DFT results

1. Cs2Se2Te (space group No. 44): r2SCAN+rVV10 maximum electromechanical coupling coefficient k_t² 68.4 %, d_33,max 321.7 pC/N, e_33,max 3.33 C m⁻², g_33,max 227.9 mV m/N, hydrostatic piezoelectric coefficient d_h 234.3 pC/N, maximum shear piezoelectric coefficient 331.5 pC/N
2. CCaO3 (space group No. 182): r²SCAN maximum electromechanical coupling coefficient k_t² 0.0 %, d_33,max 0.0 pC/N, e_33,max 0.00 C m⁻², g_33,max 0 mV m/N, hydrostatic piezoelectric coefficient d_h 0.0 pC/N, maximum shear piezoelectric coefficient 5.2 pC/N
3. AgPm3S7Sn (space group No. 173): r²SCAN maximum electromechanical coupling coefficient k_t² 21.3 %, e_33,max 1.51 C m⁻², max. clamped-film piezoelectric constant e31,f 1.73 C m⁻², maximum energy harvesting figure of merit e31,f²/ε 15.2 GPa, hydrostatic piezoelectric coefficient d_h 18.6 pC/N, k²_max (thickness-shear mode) 25.0 %
4. BH4K (space group No. 186): r²SCAN maximum electromechanical coupling coefficient k_t² 13.6 %, e_33,max 0.28 C m⁻², max. clamped-film piezoelectric constant e31,f 0.29 C m⁻², maximum energy harvesting figure of merit e31,f²/ε 2.2 GPa, hydrostatic piezoelectric coefficient d_h 5.0 pC/N, lowest eigenvalue of the piezoelectric strain tensor d_3jk (field along polar axis 3) -18.1 pC/N
5. BBaGaO4 (space group No. 143): r²SCAN maximum electromechanical coupling coefficient k_t² 43.6 %, d_33,max 50.8 pC/N, e_33,max 1.55 C m⁻², max. clamped-film piezoelectric constant e31,f 1.06 C m⁻², g_33,max 334.7 mV m/N, maximum energy harvesting figure of merit e31,f²/ε 8.0 GPa
6. DyNaO6Ti2 (space group No. 26): r²SCAN maximum electromechanical coupling coefficient k_t² 21.4 %, d_33,max 27.8 pC/N, e_33,max 4.98 C m⁻², max. clamped-film piezoelectric constant e31,f 3.02 C m⁻², g_33,max 52.7 mV m/N, maximum energy harvesting figure of merit e31,f²/ε 17.2 GPa
7. Be2F5Rb (space group No. 5): r²SCAN maximum electromechanical coupling coefficient k_t² 1.0 %, e_33,max 0.15 C m⁻², max. clamped-film piezoelectric constant e31,f 0.06 C m⁻², maximum energy harvesting figure of merit e31,f²/ε 0.1 GPa, lowest eigenvalue of the piezoelectric strain tensor d_3jk (field along polar axis 3) -0.1 pC/N, k²_max (thickness-shear mode) 1.0 %
8. B5H2InO10 (space group No. 5): r²SCAN maximum electromechanical coupling coefficient k_t² 3.6 %, d_33,max 2.8 pC/N, e_33,max 1.20 C m⁻², max. clamped-film piezoelectric constant e31,f 0.39 C m⁻², g_33,max 28.8 mV m/N, maximum energy harvesting figure of merit e31,f²/ε 2.4 GPa
9. Na2Nb3O9Rb (space group No. 26): r2SCAN+rVV10 maximum electromechanical coupling coefficient k_t² 48.5 %, d_33,max 138.3 pC/N, e_33,max 6.17 C m⁻², max. clamped-film piezoelectric constant e31,f 9.65 C m⁻², g_33,max 112.3 mV m/N, maximum energy harvesting figure of merit e31,f²/ε 101.5 GPa
10. CaO3Ti (space group No. 161): r²SCAN maximum electromechanical coupling coefficient k_t² 31.1 %, d_33,max 40.4 pC/N, e_33,max 5.97 C m⁻², max. clamped-film piezoelectric constant e31,f 4.25 C m⁻², g_33,max 59.1 mV m/N, maximum energy harvesting figure of merit e31,f²/ε 24.4 GPa
11. BiGaO3 (space group No. 161): r²SCAN maximum electromechanical coupling coefficient k_t² 39.6 %, d_33,max 189.5 pC/N, e_33,max 5.14 C m⁻², max. clamped-film piezoelectric constant e31,f 9.05 C m⁻², g_33,max 150.2 mV m/N, maximum energy harvesting figure of merit e31,f²/ε 96.0 GPa
12. Cl3NaSn (space group No. 33): r2SCAN+rVV10 maximum electromechanical coupling coefficient k_t² 27.4 %, d_33,max 44.1 pC/N, e_33,max 0.97 C m⁻², max. clamped-film piezoelectric constant e31,f 0.44 C m⁻², g_33,max 320.7 mV m/N, maximum energy harvesting figure of merit e31,f²/ε 1.7 GPa
13. BLa3S6 (space group No. 36): r²SCAN maximum electromechanical coupling coefficient k_t² 1.6 %, d_33,max 6.5 pC/N, e_33,max 0.42 C m⁻², max. clamped-film piezoelectric constant e31,f 0.30 C m⁻², g_33,max 52.9 mV m/N, maximum energy harvesting figure of merit e31,f²/ε 0.7 GPa
14. KBrO3 (space group R3m): r²SCAN maximum electromechanical coupling coefficient k_t² 39.8 %, d_33,max 44.7 pC/N, e_33,max 0.87 C m⁻², g_33,max 535.3 mV m/N, hydrostatic piezoelectric coefficient d_h 32.3 pC/N, maximum shear piezoelectric coefficient 36.9 pC/N
15. Li4H3F (space group P3m1): r²SCAN maximum electromechanical coupling coefficient k_t² 33.6 %, d_33,max 61.1 pC/N, e_33,max 1.06 C m⁻², max. clamped-film piezoelectric constant e31,f 1.18 C m⁻², g_33,max 417.4 mV m/N, maximum energy harvesting figure of merit e31,f²/ε 15.6 GPa
16. ordered Na0.5Li0.5I (space group No. 31): r²SCAN maximum electromechanical coupling coefficient k_t² 20.4 %, d_33,max 65.3 pC/N, e_33,max 0.57 C m⁻², g_33,max 521.1 mV m/N, hydrostatic piezoelectric coefficient d_h 22.6 pC/N, maximum shear piezoelectric coefficient 67.9 pC/N
17. H4MgSr (space group No. 36): r²SCAN maximum electromechanical coupling coefficient k_t² 8.8 %, d_33,max 19.3 pC/N, e_33,max 0.74 C m⁻², max. clamped-film piezoelectric constant e31,f 0.72 C m⁻², g_33,max 176.8 mV m/N, maximum energy harvesting figure of merit e31,f²/ε 5.1 GPa
18. AuK2NbO4 (space group No. 38): r²SCAN maximum electromechanical coupling coefficient k_t² 46.6 %, e_33,max 5.05 C m⁻², max. clamped-film piezoelectric constant e31,f 8.26 C m⁻², maximum energy harvesting figure of merit e31,f²/ε 66.0 GPa, hydrostatic piezoelectric coefficient d_h 29.3 pC/N, lowest eigenvalue of the piezoelectric strain tensor d_3jk (field along polar axis 3) -2.4 pC/N
19. HK2NbO4 (space group No. 8): r²SCAN maximum electromechanical coupling coefficient k_t² 51.6 %, e_33,max 7.28 C m⁻², k²_max (thickness-shear mode) 98.1 %
20. AlBi2O6Sc (space group No. 146): r²SCAN maximum electromechanical coupling coefficient k_t² 38.4 %, d_33,max 63.7 pC/N, e_33,max 5.50 C m⁻², max. clamped-film piezoelectric constant e31,f 4.79 C m⁻², g_33,max 90.8 mV m/N, maximum energy harvesting figure of merit e31,f²/ε 29.9 GPa
21. K3VO4 (space group I-42m): r²SCAN maximum electromechanical coupling coefficient k_t² 8.3 %, d_33,max 25.5 pC/N, e_33,max 0.50 C m⁻², max. clamped-film piezoelectric constant e31,f 0.61 C m⁻², g_33,max 356.5 mV m/N, maximum energy harvesting figure of merit e31,f²/ε 6.3 GPa
22. GaN: r2SCAN+rVV10 maximum electromechanical coupling coefficient k_t² 1.7 %, d_33,max 2.7 pC/N, e_33,max 0.81 C m⁻², g_33,max 28.1 mV m/N, hydrostatic piezoelectric coefficient d_h 0.1 pC/N, maximum shear piezoelectric coefficient 3.9 pC/N
23. AlN3SiSr (space group No. 9): r²SCAN maximum electromechanical coupling coefficient k_t² 1.4 %, d_33,max 3.7 pC/N, e_33,max 0.65 C m⁻², max. clamped-film piezoelectric constant e31,f 0.77 C m⁻², g_33,max 33.9 mV m/N, maximum energy harvesting figure of merit e31,f²/ε 5.5 GPa
24. H3LiO5S (space group No. 1): r²SCAN maximum electromechanical coupling coefficient k_t² 8.8 %, e_33,max 0.46 C m⁻², max. clamped-film piezoelectric constant e31,f 0.46 C m⁻², maximum energy harvesting figure of merit e31,f²/ε 3.7 GPa, k²_max (thickness-shear mode) 9.4 %
25. BeO3Ti (space group No. 38): r²SCAN maximum electromechanical coupling coefficient k_t² 1.6 %, d_33,max 4.0 pC/N, e_33,max 0.70 C m⁻², max. clamped-film piezoelectric constant e31,f 0.54 C m⁻², g_33,max 30.7 mV m/N, maximum energy harvesting figure of merit e31,f²/ε 4.4 GPa
26. rhombohedral perovskite Cl3CsGe: r2SCAN+rVV10 maximum electromechanical coupling coefficient k_t² 9.8 %, d_33,max 13.5 pC/N, e_33,max 0.51 C m⁻², max. clamped-film piezoelectric constant e31,f 0.14 C m⁻², g_33,max 139.3 mV m/N, maximum energy harvesting figure of merit e31,f²/ε 0.2 GPa
27. NaO3RbSi (space group No. 33): r²SCAN maximum electromechanical coupling coefficient k_t² 3.8 %, d_33,max 6.1 pC/N, e_33,max 0.54 C m⁻², max. clamped-film piezoelectric constant e31,f 0.26 C m⁻², g_33,max 84.0 mV m/N, maximum energy harvesting figure of merit e31,f²/ε 1.2 GPa
28. AcBiNb2O8 (space group No. 5): r²SCAN maximum electromechanical coupling coefficient k_t² 29.4 %, e_33,max 4.56 C m⁻², hydrostatic piezoelectric coefficient d_h 12.3 pC/N, lowest eigenvalue of the piezoelectric strain tensor d_3jk (field along polar axis 3) -25.8 pC/N, k²_max (thickness-shear mode) 86.0 %
29. INa (space group No. 216): r2SCAN+rVV10 maximum electromechanical coupling coefficient k_t² 8.6 %, e_33,max 0.23 C m⁻²
30. BeInO4P (space group No. 33): r2SCAN+rVV10 maximum electromechanical coupling coefficient k_t² 2.7 %, d_33,max 7.4 pC/N, e_33,max 0.86 C m⁻², max. clamped-film piezoelectric constant e31,f 0.42 C m⁻², g_33,max 31.8 mV m/N, maximum energy harvesting figure of merit e31,f²/ε 1.0 GPa
31. NNaO3 (space group No. 155): r²SCAN maximum electromechanical coupling coefficient k_t² 1.8 %, e_33,max 0.22 C m⁻²
32. CsNbO6W (space group No. 9): r²SCAN maximum electromechanical coupling coefficient k_t² 31.9 %, d_33,max 63.0 pC/N, e_33,max 5.01 C m⁻², max. clamped-film piezoelectric constant e31,f 5.60 C m⁻², g_33,max 74.8 mV m/N, maximum energy harvesting figure of merit e31,f²/ε 51.8 GPa